amorphous InGaZnO₄, Zn atom (bonded to 5 O; 3.69 Å from the defect) at interstitial H (charge -1; as H on metal; nearest metals In at 1.9 Å, Ga at 2.0 Å, Zn at 2.6 Å, Ga at 3.1 Å and Zn at 3.4 Å) by LAK on r2SCAN geometries (remark: such values missed their lab check; a learned potential made the glass; usually not the lowest form at this charge; the sign means little, as η is near 1) → quadrupole coupling C_Q of ⁶⁷Zn 18.8 MHz